{"formula": "LuAlO3", "sg": "R-3", "case": "using the ScAlO3 cell parameters", "xc": "DFT (LDA)", "calculated minimum direct energy gap [eV]": 4.748}